Simulation summary

Q: What does DFT-r2SCAN give for one absorbed water molecule (undissociated or split into a hydroxyl pair) in amorphous InGaZnO<sub>4</sub> at a reduced mass density of 5.53 g/cm³ (at a site beside a void where it rests at charge 0 as two hydroxyls, with O bonded to Zn at 1.96 Å, In at 2.22 Å, and O bonded to In at 2.23 Å, In at 2.23 Å, In at 2.57 Å) (remark: a learned potential made the glass; not checked against measurements, and a related check on crystals missed; one site in one model; includes a lasting rearrangement of the glass)?
A: The energy of the dissociated state (two OH groups) relative to the molecular state is -0.34 eV.

Q: What does DD-PBE0 give for an H2O impurity (one molecule, intact or as two OH) in amorphous 3:1:2 In-Ga-Zn oxide (at a site beside a void where it rests at charge 0 as two hydroxyls, with O bonded to Zn at 2.06 Å, In at 2.14 Å, and O bonded to Ga at 1.96 Å, In at 2.34 Å) (remark: a learned potential made the glass; not checked against measurements, and a related check on crystals missed; one site in one model)?
A: The energy of the dissociated state (two OH groups) relative to the molecular state is -0.21 eV.

Q: What does HSE06 (relaxed in HSE06) give for an H2O impurity (one molecule, intact or as two OH) in amorphous 5:1:6 In-Ga-Zn oxide (mean over near-void sites) (remark: a learned potential made the glass; not checked against measurements, and a related check on crystals missed)?
A: The energy of the dissociated state (two OH groups) relative to the molecular state is -0.51 eV.

Task: estimate the HSE06 (relaxed in HSE06) result for one added water molecule (whole or as two hydroxyls) in amorphous Ga-Zn oxide (Ga:Zn = 1:2) (at a site beside a void where it rests at charge 0 as two hydroxyls, with O bonded to Ga at 1.92 Å, Zn at 2.13 Å, Zn at 2.16 Å, and O bonded to Ga at 1.86 Å, Zn at 2.16 Å) (remark: a learned potential made the glass; not checked against measurements, and a related check on crystals missed; one site in one model).
Answer: energy of the dissociated state (two OH groups) relative to the molecular state -0.14 eV

Q: What does DFT-r2SCAN give for an H2O impurity (one molecule, intact or as two OH) in amorphous 2:1:3 In-Ga-Zn oxide (at a site beside a void where it rests at charge 0 as two hydroxyls, with O bonded to Zn at 1.92 Å, Zn at 2.01 Å, In at 2.25 Å, and O bonded to Zn at 1.92 Å, Zn at 2.06 Å, Zn at 2.20 Å) (remark: a learned potential made the glass; not checked against measurements, and a related check on crystals missed; one site in one model)?
A: The energy of the dissociated state (two OH groups) relative to the molecular state is -0.33 eV.

Task: estimate the DFT-HSE06 result for an H2O impurity (one molecule, intact or as two OH) in amorphous 2:3:1 In-Ga-Zn oxide (at a site beside a void where it rests at charge 0 as two hydroxyls, with O bonded to Ga at 1.85 Å, Ga at 2.09 Å, and O bonded to Ga at 1.91 Å, Zn at 2.09 Å) (remark: a learned potential made the glass; not checked against measurements, and a related check on crystals missed; one site in one model).
Answer: energy of the dissociated state (two OH groups) relative to the molecular state -0.59 eV

Q: What does HSE06 (relaxed in HSE06) give for one added water molecule (whole or as two hydroxyls) in amorphous Ga-Zn oxide (Ga:Zn = 1:5) (at a site beside a void where it rests at charge 0 as two hydroxyls, with O bonded to Ga at 1.83 Å, Zn at 1.89 Å, and O bonded to Zn at 1.97 Å, Zn at 2.07 Å) (remark: a learned potential made the glass; not checked against measurements, and a related check on crystals missed; one site in one model; includes a lasting rearrangement of the glass)?
A: The energy of the dissociated state (two OH groups) relative to the molecular state is -0.05 eV.

Task: estimate the DFT-HSE06 result for an H2O impurity (one molecule, intact or as two OH) in amorphous 3:2:1 In-Ga-Zn oxide (at a site beside a void where it rests at charge 0 as two hydroxyls, with O bonded to Ga at 1.88 Å, In at 2.24 Å, and O bonded to Ga at 1.98 Å, In at 2.19 Å, In at 2.37 Å) (remark: a learned potential made the glass; not checked against measurements, and a related check on crystals missed; one site in one model).
Answer: energy of the dissociated state (two OH groups) relative to the molecular state -0.82 eV